Calculated properties

4H-SiC, V<sub>Si</sub>-Mg<sub>Si</sub> complex, 4H polytype, charge +1, spin 3/2, on the quasi-cubic site of Si and the quasi-cubic site of Si, about C1 symmetry, nucleus: C with 3 Si at 1.85 to 1.87 Å and 1 Mg at 2.20 Å, 3.06 Å from the atom with the most spin by DD-PBE0 on HSE06 geometries (remark: a state with opposed spins is lower; the ground state is unsure) => isotropic HFCC for ¹³C 15.7 MHz, ¹³C anisotropic hyperfine parameter b (A∥ = a + 2b) 15.4 MHz, spin density integrated over the atom's Voronoi cell 0.501 electrons
cubic diamond (C), V<sub>C</sub>-O<sub>C</sub> complex, charge -1, spin 3/2, about Cs symmetry, nucleus: C with 3 C at 1.49 to 1.50 Å, 4.23 Å from the atom with the most spin, mean of 3 alike by DFT-HSE06 (remark: the ground state is unsure) => isotropic HFCC for ¹³C 91.6 MHz, ¹³C anisotropic hyperfine parameter b (A∥ = a + 2b) 18.7 MHz, spin density integrated over the atom's Voronoi cell 0.525 electrons, N<sub>s</sub>↑ − N<sub>s</sub>↓ in the atom's PAW sphere 0.047 electrons, N<sub>p</sub>↑ − N<sub>p</sub>↓ in the atom's PAW sphere 0.308 electrons